AlLa₂Pt₄Si₃ (C222), neutral interstitial Al (Alᵢ), 30-atom cell by GAM => electronic density of states near the Fermi level (within about 0.4 eV) 0.468 states/eV per atom
AuC₂Ti₄Zn (P6̄m2) by PBEsol => electronic density of states near the Fermi level (within about 0.4 eV) 0.711 states/eV per atom
CuIrMg₂O₆ (R3) by PBEsol => electronic density of states near the Fermi level (within about 0.4 eV) 0.583 states/eV per atom
AgAu₂In₂Sn (P4̄m2), neutral In-on-Ag antisite (In_Ag), 24-atom cell by r2SCAN (remark: doubtful) => electronic density of states near the Fermi level (within about 0.4 eV) 0.316 states/eV per atom
Mn2Fe5Co (I4/mmm), Al substituting for Co, 1 in 4 by PBEsol => electronic density of states near the Fermi level (within about 0.4 eV) 1.174 states/eV per atom, spin polarization ratio near the Fermi energy 35.75 %, net magnetic moment of the simulation cell (spin only) 57.32 Bohr magnetons, largest atomic spin magnetic moment 2.114 Bohr magnetons
BaIn₂Y (P4/mmm), neutral In vacancy (V_In), 32-atom cell by r²SCAN+SOC => electronic density of states near the Fermi level (within about 0.4 eV) 0.624 states/eV per atom
In₃Pd₂Sc₃ (P6̄2m) by HSE06 => electronic density of states near the Fermi level (within about 0.4 eV) 0.466 states/eV per atom
Pd₃Se₈ (R3̄) by HSE03 => electronic density of states near the Fermi level (within about 0.4 eV) 0.477 states/eV per atom
Ni₆TaZn (P6̄m2) by r2SCAN (remark: doubtful: the average over energy may be far from the value at the Fermi level itself, and can even change the other way) => electronic density of states near the Fermi level (within about 0.4 eV) 0.816 states/eV per atom
GeS₂Sc₃ (P3̄m1), Ta substituting for Sc (Ta_Sc) (next to 6 S), 8.33% Ta by HSE06 => electronic density of states near the Fermi level (within about 0.4 eV) 0.224 states/eV per atom
Rh₃Ti₅ (P4/mmm) by r²SCAN+SOC => electronic density of states near the Fermi level (within about 0.4 eV) 0.759 states/eV per atom
AlIr₄Ta₃ (P4/mmm) by optB86b-vdW => electronic density of states near the Fermi level (within about 0.4 eV) 0.620 states/eV per atom
In₅TaTi₆ (Cmmm), Sn substituting for In (Sn_In) (site 1 of 3), 20% Sn by WC => electronic density of states near the Fermi level (within about 0.4 eV) 0.962 states/eV per atom
CoNi₂Rb₂S₄ (Fmmm), neutral Ni-on-Co antisite (Ni_Co), 36-atom cell by PBEsol => electronic density of states near the Fermi level (within about 0.4 eV) 0.298 states/eV per atom, spin polarization ratio near the Fermi energy -55.07 %, net magnetic moment of the simulation cell (spin only) 3 Bohr magnetons, largest atomic spin magnetic moment 0.868 Bohr magnetons
Pd₂Si (P31m), Bi substituting for Pd (Bi_Pd) (4-fold site), 1 in 18 by BLYP => electronic density of states near the Fermi level (within about 0.4 eV) 0.277 states/eV per atom
AlMoV₂ (P4₂/mmc), W substituting for Mo (W_Mo), 12.5% W by r²SCAN+SOC => electronic density of states near the Fermi level (within about 0.4 eV) 1.115 states/eV per atom